First-principles data

an H interstitial defect near the Si<sub>3</sub>N<sub>4</sub>–GaN(1-100) interface (5.8 Å into the GaN from interface 2, bonded to 1 Ga + 1 N at charge +1, bonded to 3 Ga at charge -1) was studied in HSE06 (remark: one site in one model; a metastable level; the H stays a proton, with its electrons on the stack's own atoms; this method missed its lab check), where its transition level above valence band of GaN (0/-1) equals 2.07 eV, its transition level below conduction band of GaN (0/-1) equals 1.15 eV, its transition level above valence band of amorphous Si3N4 (0/-1) equals 1.10 eV and its transition level below conduction band of amorphous Si3N4 (0/-1) equals 3.34 eV.
the AlI<sub>3</sub>* + CuCl* → AlClI<sub>3</sub>* + Cu* reaction on the θ phase of CuAl<sub>2</sub>, (101) surface, Al/Cu-terminated was studied in harmonic transition-state theory on rev-vdW-DF2 (remark: this method missed its lab check on barriers; the path's real top is probably higher; only an estimate, as no saddle converged; further bonds break past the saddle), where its log10 of the forward rate constant in s⁻¹ (200 °C, per site at unit coverages) equals 7.5, its log10 of the forward rate constant in s⁻¹ (300 °C, per site at unit coverages) equals 8.3, its log10 of the forward rate constant in s⁻¹ (400 °C, per site at unit coverages) equals 8.8 and its log10 of the backward rate constant in s⁻¹ (300 °C, per site at unit coverages) equals 12.7.
Within TASK on r2SCAN geometries, α-Ga<sub>2</sub>O<sub>3</sub>:Sn (R-3c) with 1.56% of Ga replaced by Sn (6.5 × 10^20 cm^-3) (periodically doped with neutral impurities, r2SCAN cell parameters from before doping, excluding SOC) (remark: not checked against measurements) is found to have a band velocity relative to the undoped band's (corrected for the array's band folding, at the Fermi surface) of 0.98, a spectral weight kept by the unfolded band (at the Fermi surface) of 93 %, a share of the band on Sn (at the Fermi surface) of 4.7 % and a share of the band on the replaced atom before doping (at the Fermi surface) of 0.9 %.
Within r2SCAN+rVV10, SiHMe3 adsorbed on bare β-Si3N4(0001) (molecularly adsorbed at 0.67 per nm²) (remark: the surface is metastable, as it has a lower form; at best metastable, as a reacted form is lower in r2SCAN+rVV10) is found to have a net Bader charge on the adsorbate of 0.04 e and a vacuum level shift on adsorption of -0.92 eV.
The reaction Ge-Se + H2O → Ge-OH + H-Se of one molecule with one Ge-Se bond in GeSe<sub>2</sub> in the amorphous state (one bond selected for low E<sub>TS</sub>, r = 2.34 Å, CN(attacked Ge) = 4 Se, CN(leaving Se) = 2 Ge, θ(Ge–Se–Ge) = 103°) was studied in r2SCAN on r2SCAN+rVV10 geometries (remark: barely checked against measurements; a learned potential made the glass; probably about 0.2 eV too low, to judge by coupled cluster on molecules; the highest of 2 saddles), where its transition-state energy (relative to the free gas and the empty glass) equals 0.53 eV and its activation barrier (from the molecule's lowest state beside the bond) equals 0.33 eV.
An O atom (bonded to 1 In and 3 Zn; 2.82 Å from the defect) at an O vacancy (charge +2; the missing O was bonded to 1 In and 3 Zn; nearest metals Zn at 1.9 Å, Zn at 2.1 Å, In at 2.5 Å, Zn at 2.6 Å and Zn at 3.1 Å) in amorphous In-Ga-Zn oxide (In:Ga:Zn = 2:1:3) was studied in LAK on r2SCAN geometries (remark: such values missed their lab check; a learned potential made the glass), where its quadrupole coupling C_Q of ¹⁷O equals -1.60 MHz.
Within rev-vdW-DF2, the reaction Ni(EtCp)* + H* → Ni* + EtCpH* on Al-terminated Ni2Al3(10-11) (EtCpH: 1-ethylcyclopentadiene) (remark: the surface itself rearranges; the saddle is only one stage's, and another may be higher; DFT didn't follow the whole path) is found to have a Ni-C distance in the transition state (breaking bond) of 2.10 Å, a C-H distance in the transition state (forming bond) of 1.11 Å, a magnitude of the transition state's imaginary frequency (rigid slab) of 49 cm-1 and a zero-point correction to the forward barrier of 0.06 eV.
Within r2SCAN+rVV10//rev-vdW-DF2, the reaction Sc(Me-amd)Cp2* → ScCp2* + Me-amd* on Sc/Si-terminated ScSi(010) (axes c < a < b) (Me-amd: N,N'-dimethylacetamidinate) (remark: the same calculation in rev-vdW-DF2 missed its lab check) is found to have an energy of the transition state relative to the gas-phase reactant of -1.84 eV.
Within PBEsol, the band of the antisymmetric C-H stretch of CH2 bonded to C and N (one mode per cell) at the reacting site after the step O-H* + SiMe3(NEt2) → O-SiMe2(NEt2)* + CH4 on Q³ α-cristobalite SiO<sub>2</sub>(101) surface (4.9 SiOH nm⁻²) (A<sub>cell</sub> = 1.6 nm²) (remark: the product may have lower forms) is found to have a mean length of the stretching bonds of 1.105 Å.
Within PBEsol, Zn-substituted polar orthorhombic ZrO<sub>2</sub> with Zn on 3.12% of cation sites and 1.56% of the O sites vacant to compensate it (film orientation (111), biaxial strain -2%, one Zr<sub>31</sub>ZnO<sub>63</sub> SQS, switching path: uniform, via tetragonal) (remark: the same calculation in r2SCAN+rVV10 missed its lab check; real films switch at far lower fields) is found to have an intrinsic coercive field from the path's steepest slope (forward) of 7.3 MV/cm and an intrinsic coercive field from the path's steepest slope (backward) of 5.4 MV/cm.
Within LDA on r2SCAN+rVV10 geometries, a nonpolar o-phase (Pbcn) Hf<sub>0.5</sub>Zr<sub>0.5</sub>O<sub>2</sub> (111) film with 5 layers of metal ions and vacuum on both sides (bare slab biaxially strained by +1.5%, Hf and Zr on alternating cation planes, indices based on a 4.9 × 5.7 × 5.2 Å unit cell) (remark: not checked against measurements; it may have no barrier to the lower form; only metastable) is found to have a surface energy (mean of both faces, relative to the equally strained crystal) of 1.49 J/m², an energy relative to the bulk monoclinic (P21/c) phase without strain of 690.1 meV per cation and a magnitude of the difference between its faces' vacuum levels of 0.10 eV.
the hydrogen interstitial (H_i) in the vicinity of the bixbyite In<sub>2</sub>O<sub>3</sub>(001)–amorphous Al<sub>2</sub>O<sub>3</sub> interface (0.9 Å into the bixbyite In2O3 from interface 1, bonded to 1 O at charge +1, bonded to 1 Al + 1 In at charge -1, Fermi level at the VBM of bixbyite In2O3, against H2 molecules) was studied in r2SCAN (remark: one site in one model; includes a wider rearrangement of the stack; its depth differs with its charge; not checked against measurements), where its formation energy (charge +1) equals -2.63 eV.
Within r2SCAN ΔSCF on r2SCAN+rVV10 geometries, a surface O atom (bonded to H and Ga; accepting 2 H bonds from O, donating an H bond to F; 0.1 Å below the adsorbate-free surface's top heavy atom) beside reacted MoF6 (turned into F6MoO (with O from the slab, on Ga)) on GaN(0001) with OH (θ = 3/4) and H<sub>2</sub>O (θ = 1/4) coadsorbed on separate top-layer Ga atoms (coverage 0.95 × 10¹⁴ cm⁻²) (remark: its lab check passed, but had no case like this; the slab has an unscreened polarization field; the surface is metastable, as it has a lower form; the slab's own field lowers the top's lines by roughly 0.2 eV against the substrate's; other products may be lower) is found to have a core-level O 1s binding energy (from the vacuum level of the adsorbate-free surface, calibrated to one measured line) of 536.14 eV.
Within binary-encounter-Bethe (BEB) theory on G0W0 levels//ωB97X-D3(BJ), gaseous YHEt2 (name: diethylhydridoyttrium) (remark: not checked against measurements) is found to have a total electron-impact ionization cross section at 10 eV of 0.962 Å², a total electron-impact ionization cross section at 12 eV of 2.28 Å², a total electron-impact ionization cross section at 15 eV of 4.58 Å², a total electron-impact ionization cross section at 20 eV of 8.76 Å², a total electron-impact ionization cross section at 30 eV of 14.2 Å² and a total electron-impact ionization cross section at 50 eV of 18.1 Å².
Within HSE06, Pt substituting for Zn in wurtzite ZnO (lowest-energy configuration for each charge state) (remark: not checked against measurements) is found to have a change in formation energy at a hydrostatic volume change of -1.5% (charge +1, Fermi level at the valence band top) of 122 meV, a change in formation energy at a hydrostatic volume change of +1.5% (charge +1, Fermi level at the valence band top) of -123 meV, a change in formation energy at -2% biaxial strain in the (001) plane (charge +1, Fermi level at the valence band top) of 370 meV, a change in formation energy at +2% biaxial strain in the (001) plane (charge +1, Fermi level at the valence band top) of -369 meV, a change in formation energy at -1% strain under uniaxial stress along [100] in the most favourable orientation (charge +1, Fermi level at the valence band top) of 33 meV and a change in formation energy at +1% strain under uniaxial stress along [100] in the most favourable orientation (charge +1, Fermi level at the valence band top) of -102 meV.
Within r2SCAN ΔSCF, an In atom (with a share of the trapped electrons; neighbours O at 2.11, 2.12, 2.24 and 2.24 Å; nearest metal Ga at 2.64 Å; 1.62 Å from the defect) at an O vacancy (charge 0; the missing O was bonded to 2 In and 1 Ga; nearest metals In at 1.6 Å, Ga at 1.8 Å, In at 2.7 Å, Ga at 3.0 Å and Ga at 3.3 Å) in indium gallium oxide (amorphous, 1 In per 2 Ga) (remark: not checked against measurements; a learned potential made the glass) is found to have a core-level In 3d binding-energy shift (relative to its element's mean in the defect-free film) of -0.38 eV.
Within HISS, a regular germanium-germanium bond close to the Ge(001)/nitrided GeO<sub>2</sub> interface (1.1 Å into the Ge from interface 2, at a site bonded to 3 Ge + 1 N) (remark: one site in one model; a metastable level in HSE06; its rebonding leaves an atom further out short of a bond; the same calculation in HSE06 missed its lab check) is found to have a transition level above valence band of Ge (+2/+1) of 0.20 eV.
Within HSE06 on r2SCAN geometries, an O atom (of a hydroxyl; neighbours In at 2.16 Å (which has 6 O), In at 2.22 Å (5 O), In at 2.46 Å (6 O); H at 0.970 Å; 0.97 Å from the defect) at interstitial H (charge +1; as a hydroxyl; nearest metals In at 2.5 Å, In at 2.6 Å, In at 2.6 Å, In at 2.8 Å and In at 3.1 Å) in non-crystalline In–Ga–Zn oxide with [In]:[Ga]:[Zn] = 10:1:1 (remark: such values missed their lab check; a learned potential made the glass; includes a lasting rearrangement of the glass) is found to have a quadrupole coupling C_Q of ¹⁷O of -5.67 MHz and a field-gradient asymmetry η of 0.31.
diffusion of the interstitial C along the Σ9 (221)[1-10] symmetric tilt grain boundary in CsCl-type NiAl was studied in r2SCAN (remark: not checked against measurements), where its segregation energy from the same defect in bulk NiAl (negative if bound) equals -1.14 eV.
Within PBEsol on HSE06 geometries, the complex formed by an O-site vacancy and P substituting for Si in zircon-type HfSiO<sub>4</sub> (charge 0, spin 1/2, about Cs symmetry, nucleus: O with 1 P at 1.61 Å and 2 Hf at 2.25 to 2.31 Å, 2.25 Å from the atom with the most spin) (remark: this charge is never the stable one) is found to have an isotropic ¹⁷O hyperfine coupling a of 3.26 MHz, an axial ¹⁷O hyperfine coupling b (A∥ = a + 2b) of 0.19 MHz, a quadrupole coupling eQVzz/h of ¹⁷O of -4.59 MHz and a net spin on the atom (in its Voronoi cell) of 0.006 electrons.
Within r2SCAN, Ni at an interstitial site in m-HfO<sub>2</sub> (spin state with total moment 1 μB for defect charge -1 and 0 μB for defect charge -2) (remark: one charge is never the lowest (negative U); one vibration describes it poorly; such values missed their lab check) is found to have a Huang Rhys factor (charge -1, from the geometry of charge -2) of 49, an effective phonon energy (charge -1, along the -1/-2 configuration coordinate) of 30 meV and an effective phonon energy (charge -2, along the -1/-2 configuration coordinate) of 23 meV.
Within transition-state theory on HSE06-D3(BJ)//r2SCAN+rVV10, the reaction CH3* + H* → CH4(g) (recombinative desorption) at two top atoms that face each other across a trough (Si-CH3 and Si-H) on otherwise H-passivated Si(110) surface (lateral cell area of 1.25 nm²) (remark: r2SCAN+rVV10 missed its lab check on barriers) is found to have a log10 of the rate constant of crossing the barrier in s⁻¹ (from the start of the path, 400 °C) of -8.4, a log10 of the rate constant of crossing the barrier in s⁻¹ (from the start of the path, 600 °C) of -3.4, a log10 of the rate constant of crossing the barrier in s⁻¹ (from the start of the path, 800 °C) of -0.2 and a log10 of the rate constant of crossing the barrier in s⁻¹ (from the start of the path, 1000 °C) of 1.9.
Within r2SCAN+rVV10, NH2 adsorbed on bare tetragonal W2N(001), of the β-Mo2N type (coverage 0.68 per nm², intact) (remark: the surface is metastable, as it has a lower form) is found to have a shortest bond from adsorbate N to surface W of 2.19 Å and a largest change in N-H bond length on adsorption of -0.012 Å.
Ca on Al's site next to Cl on O's site in α-Al2O3 [R-3c] (charge +2, spin 1, about C1 symmetry, nucleus: Al with 6 O at 1.78 to 2.24 Å, 2.24 Å from the atom with the most spin) was studied in HSE06 (remark: the isotropic part lacks core polarization), where its isotropic ²⁷Al hyperfine coupling a equals -10.6 MHz and its axial ²⁷Al hyperfine coupling b (A∥ = a + 2b) equals 0.22 MHz.
An O atom (bonded to 1 In, 1 Ga and 1 Zn; to 1 In, 1 Ga and 2 Zn without the defect; 2.70 Å from the defect) at interstitial H (charge +1; as a hydroxyl; nearest metals Ga at 2.3 Å, Zn at 2.4 Å, Zn at 2.4 Å, Ga at 2.7 Å and Zn at 2.7 Å) in amorphous In-Ga-Zn oxide (In:Ga:Zn = 1:3:2) was studied in HSE06 on r2SCAN geometries (remark: such values missed their lab check; a learned potential made the glass), where its quadrupole coupling C_Q of ¹⁷O equals 5.06 MHz.
An O atom (bonded to 1 Ga and 4 Zn; to 1 Ga and 3 Zn without the defect; 3.39 Å from the defect) at an O vacancy holding one H (charge -1; as H on metal; the missing O was bonded to 1 Ga and 2 Zn; nearest metals Zn at 1.4 Å, Ga at 1.8 Å, Zn at 2.0 Å, Zn at 3.4 Å and In at 3.6 Å) in non-crystalline In–Ga–Zn oxide with [In]:[Ga]:[Zn] = 1:1:4 was studied in r2SCAN (remark: not checked against measurements; a learned potential made the glass; it may ionize in a larger cell; metals trap two of the electrons, and in HSE06 such forms are almost never as stable as charge +1; without the cell's charged background, about 0.2 eV higher per unit of positive charge; with the core hole its sign may differ), where its initial-state O 1s binding-energy shift (relative to its element's mean in the defect-free film) equals 0.00 eV and its initial-state O 1s binding-energy shift (relative to the same atom without the defect) equals -0.23 eV.
Within r2SCAN+rVV10, a C atom (bonded to H and 2 C, and to 2 W of the surface; one of 3 alike) of intact adsorbed (benzene)(1,3-cyclohexadiene)ruthenium on bare W(110) (coverage 0.88 per nm²) (remark: partly dissociated, with a bond stretched by over 18%) is found to have a bond length C-H of 1.09 Å, a shortest bond length C-C of 1.46 Å, a longest bond length C-C of 1.49 Å, a shortest bond length C-W (to the surface) of 2.46 Å, a longest bond length C-W (to the surface) of 2.49 Å and a height above the adsorbate-free surface's top heavy atom of 2.1 Å.
In diffusion via vacancies in Ni<sub>2</sub>Si [#62] (substitutional on the Ni site, paired with a Ni vacancy, b < a < c setting, chemical potentials limited by the elemental phases or spontaneous vacancy formation, competing compounds neglected) was studied in PBEsol on r2SCAN geometries (remark: the same calculation in r2SCAN missed its lab check; diffusion in real samples may be far faster), where its activation energy of diffusion with equilibrium vacancies (Ni-rich) equals 2.37 eV and its activation energy of diffusion with equilibrium vacancies (Si-rich) equals 1.43 eV.
Within DD-PBE0 on HSE06 geometries, the complex formed by Zn substituting for In and Ge substituting for In in c-In<sub>2</sub>O<sub>3</sub> (charge +1, spin 1/2, on the In site with 6 O at a mean 2.18 Å and the In site with 6 O at a mean 2.19 Å, about C1 symmetry, nucleus: In with 6 O at 2.11 to 2.43 Å, 2.43 Å from the atom with the most spin) (remark: a lower, rearranged state exists) is found to have a quadrupole coupling eQVzz/h of ¹¹⁵In of -134 MHz and a net spin on the atom (in its Voronoi cell) of -0.004 electrons.
Within LDA, a perovskite BaZrO<sub>3</sub> supercell of 8 formula units with 2 Zr replaced by Ta and 1 Ba removed (most stable configuration found, fully relaxed, R-3m symmetry, pseudocubic a ≤ b ≤ c) (remark: not checked against measurements) is found to have a lattice constant a of 4.108 Å, a lattice constant b of 4.108 Å, a lattice constant c of 4.108 Å, a volume per formula unit of 69.34 Å³, a mean bond angle at the anions that join octahedra of 174.6 degrees and a largest deviation of a cell angle from 90° of 0.2 degrees.
Within BEEF-vdW on rev-vdW-DF2 geometries, an ordered monolayer of the thiol C12H26S (R-SH → RS* + ½ H2, R = dodecyl) on bare Co(0001) substrate (packing density 4.76 molecules/nm², 1 per supercell) (remark: not checked against measurements) is found to have a reaction energy per molecule (from the uncoated surface and the gas, negative if favourable) of -1.89 eV and a work function of the uncoated surface of 5.13 eV.
Within HSE06, interstitial Fe in zinc-blende GaAs [F-43m] (charge +2, spin 2, about C3v symmetry) is found to have a net spin on all the As atoms of 0.46 electrons, a net spin on all the Fe atoms of 3.42 electrons and a net spin on all the Ga atoms of 0.12 electrons.